DFT results

Task: estimate the HSE06 result for a cobalt substitutional on nickel (Co_Ni) (4-fold site) in Ni5AuTe8 (I-4m2) (1 in 10).
Answer: density of states within about 0.4 eV of the Fermi energy 0.457 states/eV per atom

Task: estimate the GGA-PBEsol result for the (11-20) surface of PtNiO2 (R-3m) (8.5 Å film) (remark: not the ground state).
Answer: net magnetic moment μ 0.20 μB per atom

Q: What does HISS give for CoSc2Mg (P4/mmm) (remark: doubtful: the average over energy may be far from the value at the Fermi level itself, and can even change the other way)?
A: The density of states within about 0.4 eV of the Fermi energy is 0.275 states/eV per atom and the near-E_F spin polarization is 69.10 %.

Task: estimate the GGA-PBEsol result for the AlIn3As4 (11-20) surface (P3m1) (4.2 Å film).
Answer: electron affinity χ 3.63 eV

Q: What does evGW@r²SCAN give for Hg substituting for Zn in Cd2Zn2S3Se (Amm2) (1 in 8)?
A: The theoretical largest energy gap near the Fermi level is 1.952 eV and the theoretical energy gap between occupied and unoccupied states is 1.952 eV.

Task: estimate the r²SCAN+rVV10 result for a lead substitutional on silicon (Pb_Si) (next to 4 Mn and 1 Si) in FeMnSi4 (P4/mmm) (1 in 36) (remark: doubtful).
Answer: net spin magnetisation per cell 9.291 μ_B

Task: estimate the r²SCAN result for a neutral vacancy on the sodium sublattice (V_Na) in NaKRbSb (F-43m) (32-atom cell).
Answer: net spin magnetisation per cell 0.984 μ_B and maximum local spin moment 0.129 μ_B

Q: What does r²SCAN give for the (001) surface of TiNb2Si6 (C222) (19.7 Å film)?
A: The density of states within about 0.2 eV of the Fermi energy is 0.478 states/eV per atom.

Q: What does r²SCAN+rVV10 give for a ruthenium substitutional on molybdenum (Ru_Mo) in ε-MoO3 (1 in 8)?
A: The lattice constant a is 3.896 Å, the b lattice parameter is 3.700 Å, the c-axis lattice parameter is 7.027 Å, the ⟨d⟩ from the doped site to its 4 NNs is 1.847 Å and the relative change in mean atomic volume is -0.445 %.

Task: estimate the vdW-DF2 result for tetragonal zircon BiVO4 (I41/amd).
Answer: theoretical largest energy gap near the Fermi level 2.683 eV and theoretical energy gap between occupied and unoccupied states 2.683 eV

Task: estimate the MACE-MPA-0 (machine-learned potential) result for MoTiZr3C4 (Cm).
Answer: average volume per atom 13.2 Å³ per atom

Task: estimate the r²SCAN result for a tin substitutional on silicon (Sn_Si) in Al13Cr4Si4 (I-4m2) (1 in 8) (remark: doubtful).
Answer: energy of substitution 1.54 eV